Crystal & Symmetry & System & Functional & Remark & Hole effective mass (harmonic mean over directions) [m_e] \\
\hline
tetragonal Cs2CuInBr6 & #139 & biaxial ε_∥ = +0.75%, (110) plane & PBE+D3 & doubtful & 1.016 \\